Calculated properties

Compound  Symmetry  Functional  Remark  Surface formation energy [J m-2]
(201)-oriented B20 RuGe surface  No. 198  r²SCAN  -  1.87
(001)-oriented GaScLa surface  No. 129  r²SCAN+rVV10  -  0.86
(001)-oriented Sn2BeMgAs4 surface  No. 121  r²SCAN+rVV10  may be polar  0.98
(210)-oriented Sc5Te4 surface  No. 87  r²SCAN+rVV10  -  0.61